Calculated properties

Q: What does PBEsol give for ScTi6B4N5 [R3m]?
A: The bulk modulus is 276 GPa.

Task: estimate the r2SCAN+rVV10 result for Hg2CdZnS4 [Pmn2_1].
Answer: net moment 0.00 μB/atom

Q: What does r²SCAN give for Hf3Be2C4 [R-3m]?
A: The energy of formation is -0.79 eV/atom.

Task: estimate the Boltzmann equation in PET-MAD, on a structure that the potential relaxed and DFT didn't result for PbAl4Ti2O11 [P6_3mc] (temperature: 300).
Answer: mean lattice thermal conductivity at 300 K by the Boltzmann equation in a learned potential 3.33 W/(m K), lattice thermal conductivity in its best direction at 300 K by the Boltzmann equation in a learned potential 4.09 W/(m K), lattice thermal conductivity in its worst direction at 300 K by the Boltzmann equation in a learned potential 1.81 W/(m K), ratio of the best direction's lattice thermal conductivity to the worst's at 300 K by the Boltzmann equation in a learned potential 2.26, mean lattice thermal conductivity with one isotope of each element at 300 K by the Boltzmann equation in a learned potential 3.44 W/(m K) and mean width of the phonons, as a share of their frequency, at 300 K by the Boltzmann equation in a learned potential 2.53 %

Task: estimate the r2SCANh result for PrFeO4 [P2_1/c] (remark: 4f levels left out).
Answer: calculated band gap 1.48 eV

Task: estimate the r²SCAN result for the (021) surface of Li2Rh3Si5 [Ibam].
Answer: work function 4.63 eV

Task: estimate the r2SCAN+rVV10 result for a SnGeSeS(001) slab [Pmn2_1].
Answer: surface energy 0.37 J/m2

Task: estimate the r²SCAN result for Mn17Fe12 [I-43m].
Answer: density 6.99 g/cm³, energy above competing phases 112 meV/atom, cohesive energy 3.71 eV/atom and states at Fermi level 0.57 per eV per atom

Task: estimate the HSE06 result for (Se6)(Te3Se3) [R3].
Answer: calculated least direct gap 1.89 eV and calculated band gap with spin-orbit coupling 1.65 eV

Q: What does Boltzmann transport with scattering in proportion to the density of states (r2SCAN's bands fitted to HSE06's, with spin-orbit coupling) give for CuAu3Ga2Al2Te8 [P-4] (temperature: 900, bands: hse06)?
A: The Seebeck coefficient without doping at 900 K, with scattering in proportion to the density of states is -423 μV/K.

Task: estimate the r2SCAN+rVV10 result for Ba2HgGe [Fm-3m].
Answer: net moment 0.00 μB/atom

Task: estimate the r²SCAN result for a NaYO2(10-17) slab [R-3m].
Answer: surface energy 0.90 J/m2

Task: estimate the a learned potential, on a structure that the potential relaxed and DFT didn't result for Mo2CuIn8 [P4/mmm].
Answer: volume by a learned potential, on a structure that it relaxed and DFT didn't 23.10 Å³ per atom, formation energy by a learned potential, on a structure that it relaxed and DFT didn't -0.004 eV per atom and energy above rivals by a learned potential, on a structure that it relaxed and DFT didn't 9 meV per atom

Task: estimate the r2SCAN+rVV10 result for a VO2F(001) slab [Pmmn].
Answer: surface energy 0.14 J/m2

Task: estimate the HSE06 result for MgPtO3 [R-3].
Answer: net moment 0.00 μB/atom

Task: estimate the r²SCAN result for Pd3USe4 [Pm-3n].
Answer: volume 21.5 Å³/atom

Q: What does HSE06+D3 give for InGeAsSe [R3m]?
A: The net moment is 0.00 μB/atom.

Q: What does a learned potential, on a structure that the potential relaxed and DFT didn't give for Bi2SF4 [R-3m]?
A: The volume by a learned potential, on a structure that it relaxed and DFT didn't is 17.83 Å³ per atom, the formation energy by a learned potential, on a structure that it relaxed and DFT didn't is -1.676 eV per atom and the energy above rivals by a learned potential, on a structure that it relaxed and DFT didn't is 207 meV per atom.

Task: estimate the HSE06 result for ZnBe3Se4 [R3m].
Answer: calculated least direct gap 3.88 eV, calculated band gap with spin-orbit coupling 2.92 eV, density 4.57 g/cm³ and energy above competing phases 39 meV/atom

Task: estimate the r²SCAN result for Tl5Fe8S10 [I4/m].
Answer: volume 21.1 Å³/atom

Task: estimate the r2SCAN+rVV10 result for MgBe7Te8 [C2].
Answer: energy of formation -0.50 eV/atom

Task: estimate the r2SCAN with spin-orbit coupling result for Ir4Sb9As3 [R3].
Answer: band gap with spin-orbit coupling in r2SCAN 0.33 eV

Q: What does PBEsol give for TiTaRu2 [Fm-3m]?
A: The shear modulus is 85 GPa and the Young's modulus is 229 GPa.

Q: What does r²SCAN give for an orthorhombic MgGeN2(120) slab?
A: The surface energy is 1.95 J/m2.

Q: What does HSE06 give for AlHf6O9N3 [R3] (temperature: 300)?
A: The lattice thermal conductivity in its best direction at 300 K by the Boltzmann equation in HSE06 is 4.67 W/(m K), the mean lattice thermal conductivity with one isotope of each element at 300 K by the Boltzmann equation in HSE06 is 3.42 W/(m K), the share of the heat-carrying phonons' scattering that is by four-phonon collisions at 300 K by the Boltzmann equation in HSE06 is 14.0 %, the free path beyond which half of the heat is carried at 300 K by the Boltzmann equation in HSE06 is 33.6 nm, the lattice thermal conductivity along a at 300 K by the Boltzmann equation in HSE06 is 2.78 W/(m K) and the lattice thermal conductivity along b at 300 K by the Boltzmann equation in HSE06 is 2.78 W/(m K).

Q: What does r²SCAN give for ScZr3C4 [Pm-3m]?
A: The net moment is 0.00 μB/atom.

Q: What does r²SCAN give for MnPo7O16 [C2]?
A: The calculated band gap is 1.78 eV.

Q: What does perturbation theory (r2SCAN) give for PbBi2Te4 [R-3m] (temperature: 600, bands: hse06, carriers: holes, doping: 19)?
A: The electronic permittivity, as AMSET was given it is 24.6.

Q: What does r²SCAN give for MgHf3N4 [P6_3/mmc]?
A: The net moment is 0.00 μB/atom.

Task: estimate the the Boltzmann equation for a metal (on r2SCAN's electron-phonon coupling, with PBEsol's spin-orbit correction) result for Sc2SbTe [P4/mmm] (spin-orbit: if heavy).
Answer: phonon-limited resistivity at 300 K in r2SCAN, with any correction for spin-orbit coupling 26.41 μΩ cm, phonon-limited resistivity at 300 K along the best direction in r2SCAN, with any correction for spin-orbit coupling 24.13 μΩ cm, ratio of the highest to the lowest resistivity by direction in r2SCAN, with any correction for spin-orbit coupling 1.15, mean free path of electrons at 300 K in r2SCAN, with any correction for spin-orbit coupling 6.8 nm, Drude lifetime of the electrons at 300 K 10.9 fs and resistivity at 300 K of a square wire 8 nm wide in r2SCAN, with any correction for spin-orbit coupling 35.3 μΩ cm

Q: What does r2SCAN+D4 give for AsTe2 [P-3m1]?
A: The energy of formation is 0.10 eV/atom.

Q: What does r²SCAN give for BaLa2ZnTeS4 [I4/mcm]?
A: The volume is 26.4 Å³/atom.